First-principles data

| Compound | Case | Theory | Remark | Shortest Si–Co bond length between adsorbate and surface [angstrom] | Shortest H–Co bond length between adsorbate and surface [angstrom] | Shortest Cl–Co bond length between adsorbate and surface [angstrom] | Longest Cl–Si bond in the adsorbed species [angstrom] | Longest Si–H bond in the adsorbed species [angstrom] |
|---|---|---|---|---|---|---|---|---|
| adsorbed SiH2Cl2 on the mixed Co/Si-terminated (100) surface of CoSi with an ethylcyclopentadienyl (EtCp) precoverage of 1.9 per nm² | in-plane cell area 1.56 nm² | rev-vdW-DF2 | it may split as it lands | 2.19 | 1.53 | 2.38 | 2.29 | 1.87 |